First-principles data

## the reaction 2/3 Al(CH3)3(g) + MoI4(g) → Mo(s) + 2/3 AlI3(g) + 2 CH3I(g)
CCSD(T) with measured sublimation enthalpies results
ΔH(298 K) of reaction: -1.68 eV